crystal & space group & case & theory & ΔEf [eV/atom] \\
\hline
CsCaCl3 & Cmcm & - & r2SCAN+rVV10 & -2.66 \\
Cr3CoH5 & I4/mcm & no spin & r2SCAN & 0.41 \\